NaPb (space group P4/mmm), (110) surface, 9.5 Å film by PBE => average DOS within approximately ±0.2 eV of the Fermi level 0.617 states/eV per atom
GeSi₃C₃Sn (space group R3m, #160), (112̄0) surface plane, 5.0 Å film by r2SCAN => average DOS within approximately ±0.2 eV of the Fermi level 0.275 states/eV per atom
TaAl (space group P4/mmm, #123), (110) surface plane, 6.0 Å film by PBE => average DOS within approximately ±0.2 eV of the Fermi level 0.686 states/eV per atom
B20 PtAl (space group P2₁3, #198), (001) surface plane, 12.2 Å film by WC => average DOS within approximately ±0.2 eV of the Fermi level 0.241 states/eV per atom
Zr₃CN₂ (space group I4/mmm, #139), (001) surface plane, 13.8 Å film by PBEsol => average DOS within approximately ±0.2 eV of the Fermi level 0.265 states/eV per atom
TiHfCN (space group R3m, #160), (112̄0) surface plane, 9.5 Å film by PBE => average DOS within approximately ±0.2 eV of the Fermi level 0.410 states/eV per atom
SnBi (space group I4̄m2, #119), (100) surface plane, 12.4 Å film by PBE => average DOS within approximately ±0.2 eV of the Fermi level 0.519 states/eV per atom
B2 LaHg by PBEsol => average DOS within approximately ±0.2 eV of the Fermi level 1.458 states/eV per atom, mean carrier speed at the Fermi energy 3.181 10⁵ m/s
CdSiSeTe₂ (space group R3m, #160) by optB88-vdW => average DOS within approximately ±0.2 eV of the Fermi level 0.446 states/eV per atom
NiCu, (100)-oriented film, about 8 Å thick ({111} on the underlying cubic axes), with Fe for the outermost Cu by WC (remark: doubtful) => average DOS within approximately ±0.2 eV of the Fermi level 1.054 states/eV per atom, highest spin moment of any atom 2.815 μ_B
Ru₂Al₃, (001)-oriented film, about 7 Å thick, with Cu for the outermost Al by PW91 => average DOS within approximately ±0.2 eV of the Fermi level 1.071 states/eV per atom
CuAl2-type AgIn₂ by PBE => average DOS within approximately ±0.2 eV of the Fermi level 0.416 states/eV per atom